compound & symmetry & system & method & remark & result \\
\hline
GaNi & Pm$\bar{3}$m & cleavage on the (100) plane, split across an interplanar gap of 1.44 Å, exposing gallium on one face and nickel on the opposite face & PBEsol on rescaled r2SCAN geometries & not checked against measurements; may be of another magnetic state & relaxed W$_{sep}$ (1×1 cell, total for the two surfaces) 4.23 J m-2; unrelaxed work of separation (both surfaces combined) 4.47 J m-2; peak cohesive stress in unrelaxed cleavage, approximated by the stress at r2SCAN's peak-stress opening 24.3 GPa \\
Ru & P6$_3$/mmc & cleavage through a sheet of Ir on Ru sites in the (0001) plane, Γ_Ir = 3.95 nm⁻² (1 per 4 primitive 2D cells), cell charge q = 0, cleaved between atomic planes spaced by 2.13 Å & r2SCAN+rVV10 on r2SCAN geometries & not checked against measurements & relaxed work of separation W$_{sep}$ (both surfaces combined) 6.42 J m-2 \\
CaO & Fm-3m & cleavage on the (211) plane, with a stepped cut in a cell of 6.78 × 8.30 Å & HSE06 on r2SCAN geometries & not checked against measurements & Griffith work of fracture after relaxation (both fracture surfaces together, lowest-energy structure identified by r2SCAN) 3.25 J m-2 \\
Ni$_2$Si & Pnma & cleavage on the (001) plane, Co$_2$Si-type cell with c > a > b, cleaved at a 0.63 Å layer spacing, leaving Ni atoms topmost on each face & r2SCAN+rVV10 on r2SCAN geometries & not checked against measurements & relaxed W$_{sep}$ (1×1 cell, total for the two surfaces) 5.12 J m-2; unrelaxed work of separation (both surfaces combined) 5.39 J m-2; peak cohesive stress in unrelaxed cleavage, approximated by the stress at r2SCAN's peak-stress opening 32.8 GPa \\
Re & P6$_3$/mmc & cleavage on the (10-11) plane, cut across the 1.75 Å interlayer gap & r²SCAN & not checked against measurements; in r2SCAN the structure is unstable, or nearly so, even before it's strained & relaxed W$_{sep}$ (1×1 cell, total for the two surfaces) 7.21 J m-2; unrelaxed work of separation (both surfaces combined) 7.41 J m-2; theoretical cohesive strength for rigid-block separation 48.6 GPa; critical opening δ$_c$ at peak cohesive stress 0.54 Å; rigid decohesion energy per bond crossing the cleavage plane 0.92 eV \\
Ti$_5$Si$_3$ & P6$_3$/mcm & cleavage on the (0001) plane, Mn5Si3-type structure, cut between atomic planes 1.28 Å apart, with Ti outermost on one side and Ti and Si on the other & r²SCAN & not checked against measurements; r2SCAN probably overstates the clean faces' magnetism & relaxed W$_{sep}$ (1×1 cell, total for the two surfaces) 4.03 J m-2; unrelaxed work of separation (both surfaces combined) 4.28 J m-2; theoretical cohesive strength for rigid-block separation 27.0 GPa; critical opening δ$_c$ at peak cohesive stress 0.65 Å; rigid decohesion energy per bond crossing the cleavage plane 0.56 eV \\
Mg & P6$_3$/mmc & cleavage on the (0001) plane, cut across the 2.57 Å interlayer gap & r²SCAN & not checked against measurements & relaxed W$_{sep}$ (1×1 cell, total for the two surfaces) 1.217 J m-2; unrelaxed work of separation (both surfaces combined) 1.22 J m-2; theoretical cohesive strength for rigid-block separation 7.74 GPa; critical opening δ$_c$ at peak cohesive stress 0.64 Å; rigid decohesion energy per bond crossing the cleavage plane 0.22 eV \\
Co & P6$_3$/mmc & cleavage through a sheet of Au on Co sites in the (0001) plane, Γ_Au = 4.78 nm⁻² (1 per 4 primitive 2D cells), cell charge q = 0, cleaved between atomic planes spaced by 1.98 Å & r2SCAN on rescaled PBEsol geometries & not checked against measurements & relaxed work of separation W$_{sep}$ (both surfaces combined) 3.43 J m-2 \\
Ir & Fm$\bar{3}$m & cleavage through a sheet of Zr on Ir sites in the (111) plane, Γ_Zr = 3.91 nm⁻² (1 per 4 primitive 2D cells), cell charge q = 0, cleaved between atomic planes spaced by 2.22 Å & RPBE on rescaled r2SCAN geometries & not checked against measurements & relaxed work of separation W$_{sep}$ (both surfaces combined) 4.02 J m-2 \\
HfS$_2$ & P$\bar{3}$m1 & cleavage on the (10-10) plane, 1T polytype, cleaved along a stepped path in a 3.63 × 11.75 Å supercell & r2SCAN+rVV10 & not checked against measurements; may depend on the slab's thickness & relaxed work of separation (both faces together, for the lowest structure found in r2SCAN+rVV10) 1.562 J/m² \\
InSb & F-43m & cleavage on the (111) plane, with a stepped cut in a cell of 9.27 × 9.27 Å at 60° & r2SCAN+rVV10 on r2SCAN geometries & not checked against measurements; may depend on the slab's thickness & Griffith work of fracture after relaxation (both fracture surfaces together, lowest-energy structure identified by r2SCAN) 1.241 J m-2 \\
Al$_3$Ir & P6$_3$/mmc & cleavage on the (0001) plane, Na$_3$As prototype, non-planar (stepped) fracture path, in-plane cell vectors 8.53 and 8.53 Å at 60° & PBEsol on rescaled r2SCAN geometries & not checked against measurements; may depend on the slab's thickness & Griffith work of fracture after relaxation (both fracture surfaces together, lowest-energy structure identified by r2SCAN) 2.87 J m-2 \\
AlP & F$\bar{4}$3m & cleavage on the (110) plane, interlayer spacing 1.94 Å at the cut, mixed Al/P termination on both faces & HSE06 on r2SCAN geometries & not checked against measurements & relaxed W$_{sep}$ (1×1 cell, total for the two surfaces) 1.991 J m-2 \\
CdTe & F$\bar{4}$3m & cleavage on the (100) plane, split across an interplanar gap of 1.64 Å, exposing tellurium on one face and cadmium on the opposite face & HSE06 on r2SCAN geometries & not checked against measurements; the clean faces are a reconstruction, which may need heat to form; may depend on the slab's thickness & relaxed W$_{sep}$ (1×1 cell, total for the two surfaces) 2.11 J m-2 \\
ZnCu & Pm$\bar{3}$m & cleavage on the (100) plane, split across an interplanar gap of 1.46 Å, exposing zinc on one face and copper on the opposite face & PBEsol on rescaled r2SCAN geometries & not checked against measurements & relaxed W$_{sep}$ (1×1 cell, total for the two surfaces) 3.34 J m-2; unrelaxed work of separation (both surfaces combined) 3.41 J m-2; peak cohesive stress in unrelaxed cleavage, approximated by the stress at r2SCAN's peak-stress opening 19.4 GPa \\
VC & Fm$\bar{3}$m & cleavage on the (100) plane, interlayer spacing 2.07 Å at the cut, mixed V/C termination on both faces & RPBE on rescaled r2SCAN geometries & not checked against measurements & relaxed W$_{sep}$ (1×1 cell, total for the two surfaces) 2.01 J m-2; unrelaxed work of separation (both surfaces combined) 2.83 J m-2; peak cohesive stress in unrelaxed cleavage, approximated by the stress at r2SCAN's peak-stress opening 29.0 GPa \\